Computed values

With HSE06-D3(BJ)//r2SCAN+rVV10, we obtain for the reaction Hf(NMe2)4 → HfC8H24N4(H)* (in which the surface's O-H bond parts, with what it took from the surface in brackets; Hf(NMe2)4 = tetrakis(dimethylamido)hafnium) at a full inhibitor layer of (dimethylamino)dimethyl(3,3,3-trifluoropropyl)silane (bound by SiMe2(C2H4CF3)(NMe2) + H* → SiC5H10F3* + C2H7N; 1.7 per nm²) on a-HfO2 (6.7 OH/nm²) (1.19 nm² supercell) (remark: not checked against measurements; a product has no bond to the surface, and might desorb; one patch of a glass that a learned potential made) a ΔE, separated reactants → adsorbed products of -0.25 eV.